Simulation summary

| Compound | Symmetry | System | Theory | Result |
|---|---|---|---|---|
| AlNi2Hf2(100) surface | P4/mbm | 7.0 Å thin film | PET-OMat-S (machine-learned potential) | surface energy 2.03 J m-2 |
| ordered Ge1.5Si1.5N4 | Imm2 | boron dopant on a germanium site (B_Ge) (6-fold site), substituted fraction x = 1/6 | r2SCAN | total spin moment per cell 0.999 Bohr magnetons; maximum spin magnetic moment on a single atom 0.195 Bohr magnetons |